First-principles data

| Compound | Case | Method | Remark | Result |
|---|---|---|---|---|
| amorphous Ga₂O₃ | Ga atom (bonded to 5 O; 2.91 Å from the defect) at an O vacancy holding two H (charge +2; as one H on metal and a hydroxyl; the missing O was bonded to 3 Ga; nearest metals Ga at 1.9 Å, Ga at 2.3 Å, Ga at 2.5 Å, Ga at 2.7 Å and Ga at 2.9 Å) | DFT (r2SCAN) | such values missed their lab check; a learned potential made the glass | quadrupole coupling C_Q of ⁷¹Ga 16.2 MHz; field-gradient asymmetry η 0.59 |
| amorphous In-Ga oxide (In:Ga = 1:5) | Ga atom (bonded to 4 O at 1.85 to 1.88 Å), defect-free, quenched sample 3 | LAK on r²SCAN geometries | such values missed their lab check; a learned potential made the glass | quadrupole coupling C_Q of ⁷¹Ga -10.3 MHz |
| amorphous ternary oxide containing gallium and zinc in a mole ratio of 2 to 1 | Ga atom (bonded to 4 O; 3.21 Å from the defect) at an O vacancy holding one H (charge -1; as H on metal; the missing O was bonded to 2 Ga and 1 Zn; nearest metals Ga at 1.4 Å, Zn at 1.8 Å, Ga at 2.2 Å, Ga at 3.1 Å and Ga at 3.2 Å) | HSE06 on r²SCAN geometries | such values missed their lab check; a learned potential made the glass; metals trap two of the electrons | quadrupole coupling C_Q of ⁷¹Ga -15.3 MHz |
| amorphous ternary oxide containing indium and gallium in a mole ratio of 1 to 2 | Ga atom (bonded to 4 O; 3.28 Å from the defect) at interstitial H (charge -1; as a hydroxyl; nearest metals Ga at 2.4 Å, Ga at 2.5 Å, Ga at 2.8 Å, In at 2.9 Å and In at 3.2 Å) | LAK on r²SCAN geometries | such values missed their lab check; a learned potential made the glass; metals trap two of the electrons, and in HSE06 such forms are almost never as stable as charge +1; includes a lasting rearrangement of the glass | quadrupole coupling C_Q of ⁷¹Ga 34.4 MHz |
| amorphous ternary oxide containing gallium and zinc in a mole ratio of 5 to 1 | Ga atom (bonded to 5 O; 3.85 Å from the defect) at an O vacancy (charge 0; the missing O was bonded to 3 Ga; nearest metals Ga at 1.5 Å, Ga at 1.6 Å, Ga at 2.2 Å, Ga at 3.1 Å and Zn at 3.5 Å) | DFT (r2SCAN) | such values missed their lab check; a learned potential made the glass | quadrupole coupling C_Q of ⁷¹Ga 10.0 MHz; field-gradient asymmetry η 0.72 |
| amorphous ternary oxide containing gallium and zinc in a mole ratio of 1 to 1 | Ga atom (bonded to 4 O; 3.14 Å from the defect) at an O vacancy holding two H (charge 0; as two H on metals; the missing O was bonded to 2 Ga and 1 Zn; nearest metals Ga at 1.8 Å, Zn at 2.0 Å, Zn at 3.0 Å, Zn at 3.1 Å and Ga at 3.2 Å) | DFT (r2SCAN) | such values missed their lab check; a learned potential made the glass; includes a lasting rearrangement of the glass | quadrupole coupling C_Q of ⁷¹Ga 18.2 MHz; field-gradient asymmetry η 0.20 |
| amorphous In-Ga-Zn oxide (In:Ga:Zn = 2:3:1) | Ga atom (bonded to 4 O; 2.82 Å from the defect) at interstitial H (charge +1; as a hydroxyl; nearest metals Ga at 2.5 Å, In at 2.6 Å, Zn at 2.7 Å, In at 2.8 Å and Ga at 2.8 Å) | HSE06 on r²SCAN geometries | such values missed their lab check; a learned potential made the glass; the sign means little, as η is near 1 | quadrupole coupling C_Q of ⁷¹Ga -22.3 MHz |
| amorphous InGaZnO₄ | Ga atom (neighbours O at 1.90, 1.90, 1.94 and 2.03 Å; H at 1.66 Å; nearest metal Ga at 2.82 Å; 1.66 Å from the defect) at an O vacancy holding one H (charge -1; as H on metal; the missing O was bonded to 2 Ga and 1 Zn; nearest metals Ga at 1.4 Å, Zn at 1.9 Å, Ga at 2.3 Å, Ga at 3.0 Å and Zn at 3.4 Å) | LAK on r²SCAN geometries | such values missed their lab check; a learned potential made the glass; it may ionize in a larger cell; metals trap two of the electrons, and in HSE06 such forms are almost never as stable as charge +1 | quadrupole coupling C_Q of ⁷¹Ga -22.2 MHz; field-gradient asymmetry η 0.74 |
| amorphous In-Ga-Zn oxide (In:Ga:Zn = 1:4:1) | Ga atom (bonded to 4 O; 3.53 Å from the defect) at interstitial H (charge +1; as a hydroxyl; nearest metals Ga at 2.4 Å, In at 2.7 Å, Ga at 3.0 Å, Zn at 3.1 Å and Ga at 3.4 Å) | DFT (r2SCAN) | such values missed their lab check; a learned potential made the glass | quadrupole coupling C_Q of ⁷¹Ga 31.7 MHz; field-gradient asymmetry η 0.43 |
| amorphous 3:1:1 indium-gallium-zinc oxide | Ga atom (bonded to 5 O; 3.56 Å from the defect) at interstitial H (charge -1; as H on metal; nearest metals In at 1.8 Å, In at 2.3 Å, In at 2.7 Å, In at 3.0 Å and Ga at 3.2 Å) | DFT (r2SCAN) | such values missed their lab check; a learned potential made the glass; usually not the lowest form at this charge | quadrupole coupling C_Q of ⁷¹Ga -23.4 MHz; field-gradient asymmetry η 0.82 |
| amorphous ternary oxide containing indium and gallium in a mole ratio of 2 to 1 | Ga atom (neighbours O at 1.84, 1.88 and 1.92 Å; H at 1.53 Å; nearest metal In at 3.15 Å; 1.53 Å from the defect) at an O vacancy holding two H (charge 0; as two H on metals; the missing O was bonded to 1 In and 2 Ga; nearest metals Ga at 2.0 Å, Ga at 2.1 Å, In at 2.4 Å, In at 2.9 Å and Ga at 3.6 Å) | HSE06 on r²SCAN geometries | such values missed their lab check; a learned potential made the glass | quadrupole coupling C_Q of ⁷¹Ga -28.5 MHz; field-gradient asymmetry η 0.57 |